First-principles data

α-cristobalite SiO$_2$(101) slab bearing 4.9 single silanols (≡Si-OH) per square nanometer of surface, band of the bend of OH bonded to Ru (mixed with the torsion of OH bonded to Si; one mode per cell) at the reacting site after the step O-Ru(C5H5)(CO)2* + H2O → O-Ru(OH)(CO)2* + CpH (earlier: RuCpEt(CO)2 binds at O-H and loses Et as C2H6), in-plane cell area of 1.6 nm² / rev-vdW-DF2 (remark: not checked against measurements; the product may have lower forms) / infrared intensity I$_⊥$ (per cell, field perpendicular to the surface plane) 6.3 km/mol
glassy InGaZnO$_4$, reaction Ga-O + HCl → Ga-Cl + H-O of one molecule with one Ga-O bond, typical 1.87 Å reacting bond, attacked Ga 5-fold coordinated by O, leaving O bound to 1 Ga, 2 Zn and 1 In at 103°, 106° and 131° to the bond / r2SCAN on r2SCAN+rVV10 geometries (remark: the same calculation in r2SCAN+rVV10 missed its lab check on reaction energies; a learned potential made the glass; other bonds change too; the search is unsure in glasses with a metal; the molecule falls apart with no barrier; the attacked bond doesn't fully break) / energy change on reaction, starting from the free gas and the gas-free glass (negative when favoured) 1.91 eV
pristine Ni(100) surface, etch step HF(g) → F (on 2 Ni) + H (on 2 Ni) (HF breaking its H-F bond), surface area of 0.96 nm² per cell / r2SCAN+rVV10 / ΔE$_{ZPE}$ for the barrier measured from the adsorbed state -0.14 eV / zero-point energy correction to the transition-state energy, relative to the separated reactants -0.13 eV / ZPE contribution to the adsorption energy of the unreacted adsorbed state 0.01 eV / zero-point contribution to the reaction energy, referenced to the separated reactants and taken to the product -0.04 eV
migration of the complex of substitutional Cl and a vacancy on Al sites along the Σ3 (111) symmetric tilt grain boundary about [1-10] in CsCl-structured IrAl / r2SCAN (remark: not checked against measurements) / segregation energy referenced to the identical defect in bulk IrAl (negative values favor segregation) -0.14 eV
an O vacancy near the interface of SiO2 on Ge(001), 0.4 Å into the Ge from interface 2, at a site bonded to 2 Ge / HSE06 (remark: one site in one model) / net spin magnetic moment in charge state 0 0.00 Bohr magnetons / shortest Ge–Ge internuclear distance across the vacancy with defect charge q = 0 2.57 angstrom
AlClF* → AlCl* + F* over the clean Al-terminated D023-ZrAl$_3$(110) surface / rev-vdW-DF2 (remark: this method puts whole depositions too far uphill) / reaction energy relative to isolated adsorbed species, without coadsorbate interactions 0.29 eV
MoSi2 (space group I4/mmm), Ir migration by the vacancy mechanism, on Mo's site, paired with a vacancy of Mo / RPBE on r2SCAN geometries (remark: the same calculation in r2SCAN missed its lab check; may not be converged with the cell's size; an upper bound) / Q at fixed vacancy concentration 5.41 eV
an O vacancy near the interface of orthorhombic HfO2(100) on amorphous SiO2, 0.3 Å into the orthorhombic HfO2 from interface 2, at a site bonded to 2 Hf + 1 Si / r2SCAN (remark: one site in one model; a metastable level in HSE06; a nearby site is lower; a lower state of another sort isn't counted; the same calculation in HSE06 missed its lab check) / E(+1/0) − E$_v$, orthorhombic HfO$_2$ 1.80 eV
AlN, pair made of substitutional Sc on the Al site and substitutional B on the Al site, charge -1, spin 1/2, about C1 symmetry, nucleus: N with 4 Al at 1.88 to 1.93 Å, 3.54 Å from the atom with the most spin / r2SCAN on HSE06 geometries / ¹⁴N nuclear quadrupole coupling constant 0.31 MHz / spin-up minus spin-down electron count in the atom's Voronoi cell 0.059 electrons
interstitial O in amorphous Ga-Zn-O with an Ga/Zn atomic ratio of 1/1, avg. over sites / HSE06 (remark: a learned potential made the glass; not checked against measurements; it may sooner change its charge at most sites; a lower hop is often missed) / lowest single-hop barrier (charge 0, the O-O bond passes to another pair of O) 1.40 eV
pristine Mo(110), band of the rock of CH3 bonded to three Mo (the higher in wavenumber of 2 such; one mode per cell) at the reacting site after the step OMe* → O* + CH3* (earlier: OMe is adsorbed alone), in-plane cell area of 1.1 nm² / r2SCAN+rVV10 (remark: such values missed their lab check in r2SCAN+rVV10; the product may have lower forms) / harmonic normal-mode frequency 662 1/cm / harmonic frequency ω of the deuterated analog (D for H) 494 1/cm
the reaction HCOOH* → COOH* + H* on Ru(0001) precovered with 0.6 cymene per nm², 1.59 nm² cell, cymene: p-cymene / RPBE//rev-vdW-DF2 (remark: any barrier to entering the layer is left out) / TS energy vs. gas-phase reactant 0.40 eV
LiNbO3 (space group R3c), cleavage on the (10-11) plane, LiNbO3-type structure, with a stepped cut in a cell of 5.50 × 9.11 Å at 94° / PBEsol on rescaled r2SCAN geometries (remark: not checked against measurements; may depend on the slab's thickness; the slab may have begun to change phase, so it may depend on the thickness) / work of cleavage into two relaxed surfaces with the energetically most favourable structure found at the r2SCAN level 1.997 J m⁻²
amorphous Y2O3, reaction Y-O + HCl → Y-Cl + H-O of one molecule with one Y-O bond, at one 2.27 Å bond picked for a low product, with the attacked Y bonded to 7 O, and the leaving O to 4 Y at angles of 93°, 123° and 133° to the bond / PBE0-D3(BJ) on r2SCAN+rVV10 geometries (remark: a learned potential made the glass) / calculated zone-centre energy gap of the cell prior to the molecule's arrival 6.05 eV
alpha-Al$_2$O$_3$, pair made of substitutional Si on the Al site and substitutional C on the O site, charge 0, spin 1/2, about C1 symmetry, nucleus: O with 4 Al at 1.86 to 1.97 Å, 2.73 Å from the atom with the most spin / DD-PBE0 on HSE06 geometries / isotropic ¹⁷O HFCC -28.8 MHz / anisotropic ¹⁷O hyperfine coupling constant b (A∥ = a + 2b) -5.75 MHz / ¹⁷O quadrupole coupling constant 2.36 MHz / spin-up minus spin-down electron count in the atom's Voronoi cell 0.039 electrons
amorphous phase of In-Ga-Zn-O with 2:1:3 cation stoichiometry, O atom (bonded to 2 In, 1 Ga and 1 Zn; 2.71 Å from the defect) at an O vacancy holding one H (charge -1; as H on metal; the missing O was bonded to 2 In and 2 Zn; nearest metals Zn at 1.8 Å, Zn at 1.9 Å, In at 2.4 Å, In at 3.1 Å and Zn at 3.5 Å) / HSE06 on r2SCAN geometries (remark: such values missed their lab check; a learned potential made the glass; the structure isn't a minimum in HSE06; it may ionize in a larger cell; metals trap two of the electrons, and in HSE06 such forms are almost never as stable as charge +1) / ¹⁷O quadrupole coupling C_Q (eQV_zz/h) -2.63 MHz